First-principles data

Task: estimate the GLLB-SC result for BC2P (space group P2221).
Answer: calculated band gap 1.2 eV

Task: estimate the PBE+D3(BJ) result for InB5P6 (space group P-62m) (external pressure of 2 GPa).
Answer: lattice constant a 5.822 Å, lattice constant c 6.597 Å, density 3.042 g/cm³, mean distance to the nearest neighbour 1.905 Å and mean distance from the In site to its 3 nearest neighbours 2.297 Å